When kesterite ZnCu2SiS4 in I-4, no. 82 is calculated with HSE06, the computed band gap is 3.0 eV. Experiment gives ZnCu2SiS4 (orthorhombic, wurtzite-derived, Pmn21) a band gap of 3.25 eV.
When InAl2GaAs2Sb2 in Cm is calculated with HSE06, the computed band gap is 1.1 eV.
We ran PBEsol on a thin (010)-oriented layer of Ir2Ta (~12 Å thick, outermost Ir replaced by Rh) and found that its computed band gap is 0.0 eV.
We ran HISS on a GaAgOS(0 0 1) slab in P21/c, no. 14 (film thickness 5.8 Å) and found that its computed band gap is 3.5 eV.